Calculated properties

With PET-MAD-S 1.6 (machine-learned potential), we obtain for In2GaAl2As5 (R3m) a ΔHf of -0.46 eV per atom.

Calculations on InSbSeTe2 (R3m) with MACE-MPA-0+D3(BJ) (machine-learned potential) yield a ΔHf of -0.28 eV per atom.